First-principles data

Compound  Space group  measured  Method  Remark  Result
Sc3SnO  Pm-3m  -  r2SCAN meta-GGA  -  shear modulus 33 GPa; Young's modulus 90 GPa
P63mc GaN(11-20) on Cm ScAl3N4(010) [wurtzite (11-20)]  -  -  r2SCAN+rVV10  -  work of separation 4.33 J/m²; shortest distance across 1.89 Å; interface dipole 1.28 eV
tetragonal SnZn₂S₄  I-42m, No. 121  -  r2SCAN meta-GGA  -  formation energy -0.73 eV/atom
RuB₂(110) [Pmmn]/InS(100) [Pnnm] junction  -  -  r2SCAN+rVV10  -  shortest distance across 1.81 Å; interface dipole 0.195 eV
Fm-3m Al(100) on Fm-3m BaSe(100), fit 2  -  -  r2SCAN+rVV10  this method failed a lab check: work of separation  work of separation 0.500 J/m²
KErTe₂(10-14) [R-3m] on a Si(110) [Fd-3m] substrate, fit 3  -  -  r2SCAN+rVV10 with HSE06 band edges  4f levels left out  valence offset (film less substrate) -0.739 eV; conduction offset (film less substrate) -0.209 eV
CdF₂(111) [Fm-3m] on a MgGeO₃(11-1) [C2/c] substrate  -  -  r2SCAN+rVV10 with HSE06 band edges  -  valence offset (film less substrate) -1.64 eV; conduction offset (film less substrate) -1.00 eV
C2/m Ni3Sn4(20-1) on Pbcn MgTe2O5(010)  -  -  r2SCAN+rVV10  this method failed a lab check: work of separation  work of separation 0.635 J/m²
Mg₂Ge(110) [Fm-3m] on an YPtSb(110) [F-43m] substrate  -  -  r2SCAN+rVV10 with HSE06 band edges  -  valence offset (film less substrate) -0.689 eV; conduction offset (film less substrate) -0.910 eV
MgCN₂(01-12) [R-3m]/Ba₄As₂O(001) [I4/mmm] junction  -  -  r2SCAN+rVV10  -  work of separation 0.684 J/m²; shortest distance across 2.74 Å; interface dipole 1.04 eV
SrO-terminated cubic perovskite-structured SrTiO₃(001) covered by Ni(111)  -  -  r2SCAN+rVV10  this method failed a lab check: a work of adhesion's change between two substrates  work of separation 1.03 J/m²; work of adhesion (at most twice the metal's surface energy) 1.03 J/m²; contact angle 126 degrees
FePd/a-ZrO₂ gate stack  -  -  r2SCAN meta-GGA  a learned potential made the glass; this method failed a lab check: effective work function on HfO₂  effective work function 4.59 eV
In₀.₃₇₅Ga₀.₆₂₅N/GaN heterojunction (substrate: ZnO(0001))  -  -  HSE06+SOC  -  electron barrier from the first layer into the second 0.864 eV; calculated first layer's gap 1.87 eV; calculated second layer's gap 3.04 eV
Pm-3m LaCd(110) on F-43m LiZnN(110)  -  -  r2SCAN+rVV10  this method failed a lab check: work of separation  work of separation 1.67 J/m²
Si(111) [Fd-3m] on a CaF₂(111) [Fm-3m] substrate, fit 3  -  the interface of CaF2 with Si: conduction band offset 2.8 eV (in size, (111) face, average value, photoemission)  r2SCAN+rVV10 with HSE06 band edges  -  valence offset (film less substrate) 5.84 eV; conduction offset (film less substrate) -2.53 eV
ML MoSSe (S side down) in contact with Rh(100)  -  -  r2SCAN+rVV10 with HSE06 band edges  this method failed a lab check: a barrier's change between two contacts, against spectra  electron barrier 0.767 eV; hole barrier 1.18 eV
Fm-3m CoSi2(110) on Ima2 Ca2Ga2O5(010)  -  -  r2SCAN+rVV10  this method failed a lab check: work of separation  work of separation 1.91 J/m²
ZrO₂(110) [Pca2₁] on a BaSnO₃(110) [Pm-3m] substrate  -  -  r2SCAN+rVV10 with HSE06 band edges  -  valence offset (film less substrate) -0.100 eV; conduction offset (film less substrate) 2.82 eV
NaH(100) [Fm-3m]/Si(111) [Fd-3m] junction, fit 2  -  -  r2SCAN+rVV10  -  shortest distance across 1.55 Å
Al₀.₈₁₂₅Ga₀.₁₈₇₅As₀.₄₃₇₅P₀.₅₆₂₅/AlAs₀.₅P₀.₅ heterojunction (substrate: AlAs₀.₅P₀.₅(001))  -  -  HSE06+SOC  -  electron barrier from the first layer into the second -0.0655 eV; hole barrier from the first layer into the second 0.0816 eV; calculated first layer's gap 2.04 eV; calculated second layer's gap 2.06 eV
BN(0001) [P6₃/mmc] on a CeO₂(111) [Fm-3m] substrate  -  -  r2SCAN+rVV10 with HSE06 band edges  -  valence offset (film less substrate) 1.29 eV; conduction offset (film less substrate) 3.33 eV
P-31m Ta2N(11-2-1) on F-43m GaSb(110)  -  -  r2SCAN+rVV10  this method failed a lab check: work of separation  work of separation 2.12 J/m²
P6/mmm VB2(10-12) on Pm-3m LaSn3(100)  -  -  r2SCAN+rVV10  -  work of separation 2.65 J/m²; shortest distance across 2.52 Å; contact potential -0.610 eV
Au(100) [Fm-3m]/Ho₂O₃(110) [Ia-3] junction  -  -  r2SCAN+rVV10  this method failed a lab check: work of separation  work of separation 1.11 J/m²